Calculated properties

According to optB86b-vdW, PdAu3Sn6 (space group P3m1, no. 156) (remark: doubtful: it includes the strain energy of another functional's geometry) has a formation energy of -0.24 eV per atom. According to PBEsol, Sc2PtAl4Sn2 (space group I4/mmm, no. 139) has a formation energy of -0.63 eV per atom. According to RPA@r²SCAN, SrHOBr (space group P6_3mc, no. 186) has a formation energy of -2.25 eV per atom. At the SevenNet-l3i5 (machine-learned potential) level, Ba2Zn2GeSn (space group P-6m2, no. 187) shows a formation energy of -0.52 eV per atom.